Simulation summary

- CuO3Ta (Pnma): r2SCAN C44 36.4 GPa, C55 136 GPa, C66 50.8 GPa
- FeO12V5 (P1): r²SCAN+U C11 115 GPa, C12 49.5 GPa, C13 47.6 GPa, C22 128 GPa, C23 33.8 GPa, C33 116 GPa
- RbEr2Cu3S5 (Cmcm): r2SCAN C44 29.4 GPa, C55 32.4 GPa, C66 38.1 GPa
- Ta10W (C2/m): r2SCAN C46 7.2 GPa
- Cs3Bi2 (C2/c): r²SCAN+rVV10 C44 6.2 GPa, C55 5.3 GPa, C66 6.8 GPa, C15 -0.1 GPa, C25 1.9 GPa, C35 0.4 GPa
- CaPdZn4 (F-43m): r2SCAN C11 159 GPa, C12 55.9 GPa, C44 49.2 GPa
- La2MnS5Sc (Cmc2_1): r2SCAN C44 29.9 GPa, C55 52.2 GPa, C66 40.8 GPa
- CrMn2O6Ta (R3): r²SCAN+U C11 343 GPa, C12 156 GPa, C13 139 GPa, C33 263 GPa, C44 101 GPa, C14 -12.8 GPa